Calculated properties

[derived from diffusion Monte Carlo on cohesion (with LDA's fixed nodes) and from the RPA on formation and cohesion (on r²SCAN's orbitals)] Al3O3N (R-3m): cohesive energy missed by the RPA = 0.25 eV atom⁻¹
[r2SCAN] Rb2ThIrO6 (P63mc, no. 186): E_f = -2.0 eV atom⁻¹
[r²SCAN+U] LiFeO2 (Pmmn): volume = 9 Å3/atom
[r2SCAN] Cu2HgSiTe2S2 (C2, no. 5): net magnetic moment μ = 0.0 μB per atom